Simulation summary

| formula | symmetry | experimental value | method | formation energy per atom [eV/atom] |
|---|---|---|---|---|
| L12 Pd3Sn | Pm-3m | - | MACE-MPA-0 (a learned potential that was trained on PBE), at its own relaxed structure and not DFT's | -0.51 |
| β-PbO2 | P42/mnm | formation enthalpy -277 kJ/mol, or -0.957 eV/atom (tetragonal) | r²SCAN+D3 | -1.00 |
| Bi$_{2}$Mo$_{2}$O$_{9}$ | P2$_{1}$/c, no. 14 | - | revPBE | -1.62 |
| orthorhombic chromium monoboride | - | formation enthalpy -75.31 kJ/mol, or -0.3903 eV/atom (298 K) | PBE+D3 | -0.57 |
| pyrochlore ytterbium titanate | - | - | vdW-DF-cx | -3.20 |
| alpha-selenium dioxide | - | formation enthalpy -230 kJ/mol, or -0.795 eV/atom (298 K) | revPBE+D3 | -0.64 |
| scheelite strontium tungstate | - | formation enthalpy -393 kcal/mol, or -2.84 eV/atom (298 K) | MS2 | -2.69 |
| Tl2Hg3Se4 | C2/c | - | DFT (PBE) | -0.27 |